DFT results

tetragonal-phase (P4mm) BaTiO3(001) with VO2-terminated SrVO3(001) top and bottom contacts shorted together (17 cation planes thick, ending in BaO, cubic perovskite SrVO3 strained to fit the film, abrupt single-domain model) was studied in LDA on r2SCAN+rVV10 geometries (remark: not checked against measurements; carriers spilled into the film in r2SCAN+rVV10, so barriers and fields reflect a pinned band edge, not the interface), where its Ez in the film (+z along the out-of-plane polarization) equals -1.7 MV/cm.
Within LDA on r2SCAN+rVV10 geometries, a shorted capacitor of wurtzite Al0.67Sc0.33N (0001) between W(110) electrodes (8 cation planes thick, ordered alloy with zigzag chains of the rarer cation, bcc W strained to fit the film, abrupt single-domain model) (remark: not checked against measurements) is found to have an Ez in the film (+z along the out-of-plane polarization) of 2.6 MV/cm.
a shorted capacitor of wurtzite Al0.67Sc0.33N (0001) between Al(111) electrodes (8 cation planes thick, ordered alloy with zigzag chains of the rarer cation, fcc Al strained to fit the film, abrupt single-domain model, with 1/3 F added for each outermost cation at its top interface, polarized away from the top interface) was studied in LDA on r2SCAN+rVV10 geometries (remark: not checked against measurements; an electrode reconstructed), where its Ez in the film (+z along the out-of-plane polarization) equals -3.6 MV/cm.
a shorted capacitor of tetragonal (P4mm) KNbO3 (001) between Ag(001) electrodes (16 cation planes thick, ending in NbO2 below and KO above, fcc Ag strained to fit the film, abrupt single-domain model, polarized toward the top interface) was studied in LDA on r2SCAN+rVV10 geometries (remark: not checked against measurements; sensitive to the k-mesh; carriers spilled into the film in r2SCAN+rVV10, so barriers and fields reflect a pinned band edge, not the interface), where its Ez in the film (+z along the out-of-plane polarization) equals 3.7 MV/cm.
Within TASK on r2SCAN+rVV10 geometries, a zero-bias MIM junction of FE Hf0.5Zr0.5O2(001) (Pca2_1) with Mo(110) on both sides (8 cation planes thick, ordered alloy, bcc Mo strained to fit the film, abrupt single-domain model, polarization counted from cubic fluorite, with 1/2 H added for each outermost cation at its top interface, polarized away from the top interface) (remark: not checked against measurements) is found to have an Ez in the film (+z along the out-of-plane polarization) of -0.8 MV/cm.
a short-circuited Ru(0001)/wurtzite AlN(0001)/Ru(0001) capacitor (8 cation planes thick, hcp Ru strained to fit the film, abrupt single-domain model) was studied in PBEsol on r2SCAN+rVV10 geometries (remark: not checked against measurements; sensitive to the k-mesh), where its Ez in the film (+z along the out-of-plane polarization) equals 1.1 MV/cm.
a shorted capacitor of tetragonal (P4mm) KNbO3 (001) between RuO2-ended SrRuO3(001) electrodes (17 cation planes thick, ending in KO, cubic perovskite SrRuO3 strained to fit the film, abrupt single-domain model) was studied in RPBE on r2SCAN+rVV10 geometries (remark: not checked against measurements; sensitive to spin; a band edge may be pinned at the Fermi level), where its Ez in the film (+z along the out-of-plane polarization) equals -2.6 MV/cm.
Within r2SCAN+rVV10, a shorted capacitor of wurtzite Al0.75Sc0.25N (0001) between Cr(111) electrodes (8 cation planes thick, ordered alloy with zigzag chains of the rarer cation, bcc Cr strained to fit the film, abrupt single-domain model) (remark: not checked against measurements; the electrode is strained by up to 7.1%; an electrode reconstructed; sensitive to spin) is found to have an Ez in the film (+z along the out-of-plane polarization) of 0.4 MV/cm.
Within r2SCAN+rVV10, a shorted capacitor of polar (Pca21) Hf0.5Zr0.5O2 (111) between Ir(111) electrodes (6 cation planes thick, ordered alloy, fcc Ir strained to fit the film, abrupt single-domain model, polarization counted from cubic fluorite) (remark: not checked against measurements) is found to have an Ez in the film (+z along the out-of-plane polarization) of 1.0 MV/cm.
a shorted capacitor of polar (Pca21) Hf0.5Zr0.5O2 (001) between W(110) electrodes (8 cation planes thick, ordered alloy, bcc W strained to fit the film, abrupt single-domain model, polarization counted from cubic fluorite, with 1/2 O removed for each outermost cation at its top interface, polarized away from the top interface) was studied in LDA on r2SCAN+rVV10 geometries (remark: not checked against measurements), where its Ez in the film (+z along the out-of-plane polarization) equals 1.5 MV/cm.
a shorted capacitor of polar (Pca21) HfO2 (001) between W-ended WN(0001) electrodes (8 cation planes thick, NiAs-type WN strained to fit the film, abrupt single-domain model, polarization counted from cubic fluorite) was studied in RPBE on r2SCAN+rVV10 geometries (remark: not checked against measurements; the electrode is strained by up to 6.7%), where its Ez in the film (+z along the out-of-plane polarization) equals 2.3 MV/cm.
a shorted capacitor of tetragonal (P4mm) PbTiO3 (001) between SrO-ended SrRuO3(001) electrodes (17 cation planes thick, ending in TiO2, cubic perovskite SrRuO3 strained to fit the film, abrupt single-domain model, with Zr in place of all the outermost cations at its top interface, polarized away from the top interface) was studied in RPBE on r2SCAN+rVV10 geometries (remark: not checked against measurements; sensitive to spin; carriers spilled into the film in r2SCAN+rVV10, so barriers and fields reflect a pinned band edge, not the interface), where its Ez in the film (+z along the out-of-plane polarization) equals -3.4 MV/cm.
Within PBEsol on r2SCAN+rVV10 geometries, a polar Pca2_1 Hf0.5Zr0.5O2(001) slab between the B faces of two ZrB2(0001) electrodes shorted together (8 cation planes thick, ordered alloy, AlB2-type ZrB2 strained to fit the film, abrupt single-domain model, polarization counted from cubic fluorite) (remark: not checked against measurements) is found to have an Ez in the film (+z along the out-of-plane polarization) of 2.0 MV/cm.
a (001)-oriented ferroelectric PbTiO3 film (P4mm) sandwiched between short-circuited TiN(001) electrodes (17 cation planes thick, ending in PbO, rock-salt TiN strained to fit the film, abrupt single-domain model) was studied in RPBE on r2SCAN+rVV10 geometries (remark: not checked against measurements; the electrode is strained by up to 8.1%; carriers spilled into the film in r2SCAN+rVV10, so barriers and fields reflect a pinned band edge, not the interface), where its Ez in the film (+z along the out-of-plane polarization) equals 0.2 MV/cm.
a shorted BaTiO3-based FeCAP (P4mm phase, (001) orientation) with Al(001) electrodes (16 cation planes thick, ending in TiO2 below and BaO above, fcc Al strained to fit the film, abrupt single-domain model, polarized toward the top interface, polarity named as it started) was studied in PBEsol on r2SCAN+rVV10 geometries (remark: not checked against measurements; the film lost most of its polarization as it relaxed; an electrode reconstructed; carriers spilled into the film in r2SCAN+rVV10, so barriers and fields reflect a pinned band edge, not the interface; rough, as the potential in the film isn't linear), where its Ez in the film (+z along the out-of-plane polarization) equals -1.3 MV/cm.
a zero-bias MIM junction of FE ZrO2(001) (Pca2_1) with Ag(111) on both sides (8 cation planes thick, fcc Ag strained to fit the film, abrupt single-domain model, polarization counted from cubic fluorite) was studied in TASK on r2SCAN+rVV10 geometries (remark: not checked against measurements; the electrode is strained by up to 5.3%), where its Ez in the film (+z along the out-of-plane polarization) equals -0.4 MV/cm.
Within r2SCAN+rVV10, a zero-bias junction of w-AlN(0001) with Ni-terminated NiAl(001) on both sides (8 cation planes thick, CsCl-type NiAl strained to fit the film, abrupt single-domain model) (remark: not checked against measurements; the electrode is strained by up to 6.0%) is found to have an Ez in the film (+z along the out-of-plane polarization) of -3.4 MV/cm.
Within LDA on r2SCAN+rVV10 geometries, a polar Pca2_1 ZrO2(001) slab between the B faces of two ZrB2(0001) electrodes shorted together (8 cation planes thick, AlB2-type ZrB2 strained to fit the film, abrupt single-domain model, polarization counted from cubic fluorite) (remark: not checked against measurements) is found to have an Ez in the film (+z along the out-of-plane polarization) of 0.6 MV/cm.
Within r2SCAN+rVV10, a shorted PbTiO3-based FeCAP (P4mm phase, (001) orientation) with Pt(001) electrodes (13 cation planes thick, ending in TiO2, fcc Pt strained to fit the film, abrupt single-domain model) (remark: not checked against measurements; a band edge is near the Fermi level in r2SCAN+rVV10, so carriers may spill into the film) is found to have an Ez in the film (+z along the out-of-plane polarization) of -2.2 MV/cm.
a zero-bias junction of w-GaN(0001) with N-terminated TaN(111) on both sides (8 cation planes thick, rock-salt TaN strained to fit the film, abrupt single-domain model) was studied in LDA on r2SCAN+rVV10 geometries (remark: not checked against measurements; an electrode reconstructed), where its Ez in the film (+z along the out-of-plane polarization) equals -1.6 MV/cm.
Within RPBE on r2SCAN+rVV10 geometries, a zero-bias MIM junction of FE HfO2(111) (Pca2_1) with Ru(0001) on both sides (6 cation planes thick, hcp Ru strained to fit the film, abrupt single-domain model, polarization counted from cubic fluorite) (remark: not checked against measurements) is found to have an Ez in the film (+z along the out-of-plane polarization) of 1.3 MV/cm.
a wurtzite-phase Al0.67Sc0.33N(0001) capacitor with RuO2-terminated SrRuO3(001) top and bottom electrodes shorted together (8 cation planes thick, ordered alloy with zigzag chains of the rarer cation, cubic perovskite SrRuO3 strained to fit the film, single domain) was studied in LDA on r2SCAN+rVV10 geometries (remark: not checked against measurements; the electrode is strained by up to 6.2%; an electrode reconstructed; an interface reacted; a band edge is near the Fermi level in r2SCAN+rVV10, so carriers may spill into the film), where its Ez in the film (+z along the out-of-plane polarization) equals -7.0 MV/cm.